DFT results

At the r²SCAN level, a H interstitial defect in GaRh3Er2 (#166) (remark: 4f moments left out) shows a binding energy (BE) of one additional H atom of 0.23 eV, an effective volume of one added hydrogen atom of 3.7 Å^3 and a ΔM_tot of the cell on adding one H atom of 0.00 μB.